First-principles data

Zr3TiS8, neutral S vacancy (next to 3 Zr) in a sheet, 36-atom cell
functional: HSE06
remark: doubtful: a hybrid seldom loses a moment, so this one has probably kept a false state from its start
computed largest energy gap near the Fermi level: 1.293 eV
M_tot per cell: 0.000 μB
highest spin moment of any atom: 0.584 μB

cubic LaAuSn [F-43m, no. 216], (110) surface plane, 4.9 Å slab
functional: GGA-PBEsol
E_vac − E_VBM: 3.2 eV

spinel Mg2VO4, substitutional manganese on the vanadium site (Mn_V), substituted fraction x = 1/4
functional: r²SCAN
DOS within ~0.4 eV of E_F: 0.233 states/eV per atom
spin polarization near the Fermi level: 96.69 %
M_tot per cell: 6 μB
highest spin moment of any atom: 3.780 μB

tetragonal Ba2InGa7 [P-4m2, no. 115]
functional: AM05
DOS within ~0.4 eV of E_F: 0.287 states/eV per atom

orthorhombic InBiO4 [Cmmm, no. 65], substitutional nitrogen on the oxygen site (N_O) (next to 2 Bi and 1 In), substituted fraction x = 1/16
functional: optB86b-vdW
remark: doubtful: it includes the strain energy of another functional's geometry
energy of substitution: 4.3 eV

monoclinic Ti5Pt [P2/m, no. 10]
functional: EAM (force field)
bulk modulus: 132 GPa

HfTiGe2O8 [Pm], F substituting for O (site 7 of 8), 1 in 32
functional: GGA-PBEsol
remark: doubtful: the moment doesn't fit the electron count, so bands are partly filled on this k-mesh
M_tot per cell: 0.561 μB
highest spin moment of any atom: 0.095 μB

monoclinic In2GaAlSe6 [C2/c, no. 15]
functional: SevenNet-0+D3(BJ) (machine-learned potential)
min. optical phonon freq. at Γ (imag. as negative): 41.11 1/cm